First-principles data

| Crystal | Symmetry | Case | Method | Remark | Atomic volume [A^3/atom] |
|---|---|---|---|---|---|
| MnRh2Pb4 | P4/mmm | - | r²SCAN+rVV10 | not the ground state | 21.5 |
| Na3NiO2 | P4_2/mnm | collinear AFM, moments changing sign from one (001) plane to the next | PBEsol | - | 15.3 |
| Cu2CdGeTe4 | I-4 | -3% biaxial strain in the (001) plane | vdW-DF2 | - | 32.0 |
| MgCdSe2 | P3m1 | - | PBEsol+D3(BJ) | - | 26.2 |
| Mg3Lu4Al | P4/mmm | - | MS-B86bl | - | 24.7 |
| Hf4FeCuP2 | Pm | +3% uniaxial strain parallel to [001] | r2SCAN | - | 16.4 |
| Ru3Pt2Ni | C2/m | - | PBEsol | - | 13.5 |
| CrMoAs2 | Pmc2_1 | - | CHGNet 0.3.0 (machine-learned potential) | - | 16.0 |
| PbCd3S2Se2 | R3m | - | PBEsol | - | 28.5 |
| TiVO3 | R3c | - | PBEsol | - | 10.0 |
| TaTiCo2 | P4/mmm | - | r2SCAN | - | 13.5 |
| Co3Al2Si | P4/mmm | FM spin arrangement | PBEsol | - | 11.0 |
| WAu5 | P-62m | biaxially strained by -1.2% in the (0001) plane | EAM (force field) | - | 17.2 |
| CaReF6 | R-3m | - | SevenNet-0 (machine-learned potential) | - | 13.3 |
| ScSbTe3 | Cmc21 | - | r²SCAN+D3(BJ) | - | 32.3 |
| TaRhCoZn | F-43m | - | rMS-RPBEl | - | 13.9 |